β-Ga2O3, substitutional Ni impurity at the Ga site, 1×10²⁰ defects per cm³ on octahedral gallium sites, each of charge +1, ignoring scattering by free electrons and holes, mean over crystal directions / HSE06 (partly with r2SCAN force constants) + T-matrix and Boltzmann transport (remark: the same calculation in r2SCAN missed its lab check on dopants that give free carriers; the defect's scattering is probably a little low; the change in the bonds probably reaches beyond the atoms calculated) / lattice thermal conductivity at 300 K (with only the defect's force-constant change) 15.4 W/(m K)
ZnInGaO4 (space group R3m), Mn on Ga's site, ordered model, neutral, 4 unpaired electrons, 1e20 defects/cm³, averaged over directions / PBEsol (partly with r2SCAN force constants) + T-matrix and Boltzmann transport (remark: the same calculation in r2SCAN missed its lab check; leaves out scattering by the defect's spin or reorientation; the real, disordered material conducts heat much less well) / lattice thermal conductivity at 300 K (free paths limited by boundaries to 20 nm) 5.31 W/(m K) / lattice thermal conductivity at 300 K (free paths limited by boundaries to 100 nm) 9.43 W/(m K) / lattice thermal conductivity at 300 K (free paths limited by boundaries to 1000 nm) 15.8 W/(m K)
rutile SnO2, Mg in an interstitial position, q = +2, defect density 1×10²⁰ cm⁻³, without phonon-carrier scattering / PBEsol (partly with r2SCAN force constants) + T-matrix and Boltzmann transport (remark: the same calculation in r2SCAN missed its lab check on dopants that give free carriers; the defect's scattering is probably a little low) / lattice thermal conductivity at 300 K (perpendicular to c) 22.6 W/(m K) / lattice thermal conductivity at 300 K (along c) 34.7 W/(m K)
zinc-blende GaAs (space group F-43m), interstitial Mn, charge +2, 5 unpaired electrons, no free-carrier scattering, 1e20 defects/cm³ / HSE06 (partly with r2SCAN force constants) + T-matrix and Boltzmann transport (remark: the same calculation in r2SCAN missed its lab check on dopants that give free carriers; the defect's scattering is probably a little low; leaves out scattering by the defect's spin or reorientation) / lattice thermal conductivity at 300 K (with only the defect's force-constant change, as if it had no mass) 33.9 W/(m K)
diamond-cubic Ge (space group Fd-3m), substitutional Cr, neutral defect with 2 unpaired electrons / r2SCAN + T-matrix and Boltzmann transport (remark: this method missed its lab check; leaves out scattering by the defect's spin or reorientation) / lattice thermal conductivity at 300 K (1e17 defects/cm³) 60.3 W/(m K) / lattice thermal conductivity at 300 K (1e18 defects/cm³) 59.7 W/(m K) / lattice thermal conductivity at 300 K (1e19 defects/cm³) 55.1 W/(m K) / lattice thermal conductivity at 300 K (1e20 defects/cm³) 38.1 W/(m K) / lattice thermal conductivity at 300 K (1e21 defects/cm³) 16.5 W/(m K)
4H-SiC (space group P63mc), substitutional Mn impurity at the Si site, 4H, site Si_k, q = -1, 2S = 4, n_def = 1 × 10²⁰ cm⁻³, no phonon-carrier scattering, directional avg. / PBEsol (partly with r2SCAN force constants) + T-matrix and Boltzmann transport (remark: the same calculation in r2SCAN missed its lab check on dopants that give free carriers; the defect's scattering is probably a little low; leaves out scattering by the defect's spin or reorientation; rough, as its electronic state depends on the k-points; rough, as an atom is too loosely held to be harmonic; sensitive to a small gap between the defect's levels) / lattice thermal conductivity at 300 K (with only the defect's force-constant change) 95.5 W/(m K)
zinc-blende GaSb, Zn in an interstitial position, uncharged defects, concentration 1×10^20 cm^-3 / PBEsol (partly with r2SCAN force constants) + T-matrix and Boltzmann transport (remark: the same calculation in r2SCAN missed its lab check; from a small supercell, whose images affect the defect strongly; the host's gap nearly or wholly closes in this functional) / lattice thermal conductivity at 300 K (with only the defect's force-constant change, as if it had no mass) 16.1 W/(m K)
α-Al2O3 (space group R-3c), substitutional H impurity at the O site, defect charge -2, 1 unpaired spin, H shifted off its lattice site, akin to an interstitial-vacancy complex, no phonon scattering by electrons or holes, 1E20 defects/cc, mean over crystal directions / PBEsol (partly with r2SCAN force constants) + T-matrix and Boltzmann transport (remark: the same calculation in r2SCAN missed its lab check on dopants that give free carriers; leaves out scattering by the defect's spin or reorientation) / lattice thermal conductivity at 300 K (with only the defect's mass change) 36.1 W/(m K)
wurtzite InN (space group P63mc), Zr on In's site, charge +1, no free-carrier scattering, 1e20 defects/cm³, averaged over directions / PBEsol (partly with r2SCAN force constants) + T-matrix and Boltzmann transport (remark: the same calculation in r2SCAN missed its lab check on dopants that give free carriers; the defect's scattering is probably a little low; the host's gap nearly or wholly closes in this functional) / lattice thermal conductivity at 300 K (free paths limited by boundaries to 20 nm) 10.6 W/(m K) / lattice thermal conductivity at 300 K (free paths limited by boundaries to 100 nm) 26.0 W/(m K) / lattice thermal conductivity at 300 K (free paths limited by boundaries to 1000 nm) 52.7 W/(m K)
cubic BAs (space group F-43m), interstitial Fe, charge +1, 3 unpaired electrons, no free-carrier scattering / PBEsol (partly with r2SCAN force constants) + T-matrix and Boltzmann transport (remark: the same calculation in r2SCAN missed its lab check on dopants that give free carriers; leaves out scattering by the defect's spin or reorientation; rough, as its electronic state depends on the k-points; sensitive to a small gap between the defect's levels) / lattice thermal conductivity at 300 K (1e17 defects/cm³) 1220 W/(m K) / lattice thermal conductivity at 300 K (1e18 defects/cm³) 1010 W/(m K) / lattice thermal conductivity at 300 K (1e19 defects/cm³) 433 W/(m K) / lattice thermal conductivity at 300 K (1e20 defects/cm³) 133 W/(m K) / lattice thermal conductivity at 300 K (1e21 defects/cm³) 56.0 W/(m K)
bixbyite In2O3, substitutional Ir impurity at the In site, S6-symmetric In site, q = +1, 1 unpaired electron(s), no free-carrier scattering, 1×10²⁰ cm⁻³ / HSE06 (partly with r2SCAN force constants) + T-matrix and Boltzmann transport (remark: the same calculation in r2SCAN missed its lab check on dopants that give free carriers; the defect's scattering is probably a little low; leaves out scattering by the defect's spin or reorientation) / lattice thermal conductivity at 300 K (with only the defect's force-constant change) 12.3 W/(m K)
AlSb (space group F-43m), vacant Sb lattice site, q = +1, defect density 1×10²⁰ cm⁻³, without phonon-carrier scattering / PBEsol (partly with r2SCAN force constants) + T-matrix and Boltzmann transport (remark: the same calculation in r2SCAN missed its lab check on dopants that give free carriers; the defect's scattering is probably a little low; a lower structure may have been missed; this charge state may not be the stable one; rough, as an atom is too loosely held to be harmonic) / lattice thermal conductivity at 300 K (free paths limited by boundaries to 20 nm) 2.69 W/(m K) / lattice thermal conductivity at 300 K (free paths limited by boundaries to 100 nm) 4.09 W/(m K) / lattice thermal conductivity at 300 K (free paths limited by boundaries to 1000 nm) 6.11 W/(m K)
wurtzite AlN (space group P63mc), interstitial Ti, charge +2, 2 unpaired electrons, no free-carrier scattering, 1e20 defects/cm³ / HSE06 (partly with r2SCAN force constants) + T-matrix and Boltzmann transport (remark: the same calculation in r2SCAN missed its lab check on dopants that give free carriers; the defect's scattering is probably a little low; leaves out scattering by the defect's spin or reorientation) / lattice thermal conductivity at 300 K (perpendicular to c) 158 W/(m K) / lattice thermal conductivity at 300 K (along c) 132 W/(m K)
alpha-GaN, substitutional Mn impurity at the Ga site, defects with charge +2 and 2 unpaired electrons, no phonon scattering by free carriers, mean over crystal directions / PBEsol (partly with r2SCAN force constants) + T-matrix and Boltzmann transport (remark: the same calculation in r2SCAN missed its lab check on dopants that give free carriers; the defect's scattering is probably a little low; leaves out scattering by the defect's spin or reorientation; the change in the bonds probably reaches beyond the atoms calculated; from a small supercell, whose images affect the defect strongly) / lattice thermal conductivity at 300 K (1e17 defects/cm³) 224 W/(m K) / lattice thermal conductivity at 300 K (1e18 defects/cm³) 222 W/(m K) / lattice thermal conductivity at 300 K (1e19 defects/cm³) 206 W/(m K) / lattice thermal conductivity at 300 K (1e20 defects/cm³) 147 W/(m K) / lattice thermal conductivity at 300 K (1e21 defects/cm³) 75.3 W/(m K)
cubic diamond (C), substitutional Bi, uncharged, spin magnetic moment 1 μB / PBEsol (partly with r2SCAN force constants) + T-matrix and Boltzmann transport (remark: the same calculation in r2SCAN missed its lab check; leaves out scattering by the defect's spin or reorientation; rough, as it's largely extrapolated to long waves; from a small supercell, whose images affect the defect strongly) / lattice thermal conductivity at 300 K (1e21 defects/cm³) 66.8 W/(m K)
beta-Si3N4, Au in an interstitial position, +1 charge state, excluding phonon scattering by free carriers, isotropic average / HSE06 (partly with r2SCAN force constants) + T-matrix and Boltzmann transport (remark: the same calculation in r2SCAN missed its lab check on dopants that give free carriers; the defect's scattering is probably a little low; this method makes the pure crystal's conductivity far too high) / lattice thermal conductivity at 300 K (1e17 defects/cm³) 204 W/(m K) / lattice thermal conductivity at 300 K (1e18 defects/cm³) 199 W/(m K) / lattice thermal conductivity at 300 K (1e19 defects/cm³) 176 W/(m K) / lattice thermal conductivity at 300 K (1e20 defects/cm³) 117 W/(m K) / lattice thermal conductivity at 300 K (1e21 defects/cm³) 39.9 W/(m K)
wurtzite ZnO, Ni in an interstitial position, 1 × 10^20 defects per cm^3, each with charge +2 and 2 unpaired electrons, no phonon scattering by free carriers / r2SCAN + T-matrix and Boltzmann transport (remark: this method missed its lab check on dopants that give free carriers; the defect's scattering is probably a little low; leaves out scattering by the defect's spin or reorientation) / lattice thermal conductivity at 300 K (perpendicular to c) 28.0 W/(m K) / lattice thermal conductivity at 300 K (along c) 30.7 W/(m K)
ZnTe (space group F-43m), substitutional Sb impurity at the Zn site, q = +1, defect density 1×10²⁰ cm⁻³, without phonon-carrier scattering / PBEsol (partly with r2SCAN force constants) + T-matrix and Boltzmann transport (remark: the same calculation in r2SCAN missed its lab check on dopants that give free carriers; from a small supercell, whose images affect the defect strongly) / lattice thermal conductivity at 300 K (with only the defect's mass change) 18.8 W/(m K)